First-principles data

InGa$_{3}$P$_{3}$Sb (R3m) by GGA-PBEsol => second-order elastic constant C$_{44}$ 34.41 GPa, Poisson's ratio (Voigt–Reuss–Hill average) 0.267, Vickers hardness predicted by an empirical model 5.647 GPa, polycrystalline longitudinal sound velocity 4.970 km/s, aggregate shear-wave velocity V$_{S}$ 2.800 km/s, θ$_{D}$ from elastic constants 324.1 K
Zn2InGa (P4/mmm) by r²SCAN+rVV10 => V/N 17.8 A^3/atom
wolframite-type ScTaO4 (P2/c), -3% uniaxial strain along [010], other dimensions held by HSE12s+SOC => calculated minimum direct band gap 6.279 eV, E(ε) − E(0) 9.451 meV/atom, uniaxial normal stress (compression negative) -8.849 GPa
Ga5As3Se3 (Pmm2), on the lattice of Ga5P3Se3 by r²SCAN => average nearest-neighbor distance ⟨d$_{NN}$⟩ 2.375 angstrom, average As-site bond length (4 nearest neighbors) 2.398 angstrom
Li$_{2}$SbTe (Amm2) by r²SCAN => density of states within about 0.2 eV of the Fermi energy 0.263 states/eV per atom, average Fermi velocity 11.14 10⁵ m/s, unscreened plasma energy averaged over polarisation directions 6.471 eV, directionally averaged resistivity–mean free path product 14.92 10⁻¹⁶ Ω m²
MgSnSe$_{3}$ (R$\bar{3}$) by PBEsol+SOC => V/N 24.3 A^3/atom
La$_{4}$S$_{2}$TeSeH$_{4}$ (C2/m), biaxially strained by -0.75% in the (010) plane by GGA-PBEsol (remark: without LO-TO splitting) => highest Γ-point phonon frequency 1095 cm-1
Nb$_{2}$PdSi$_{2}$ (Immm) by LDA => density of states within about 0.2 eV of the Fermi energy 0.333 states/eV per atom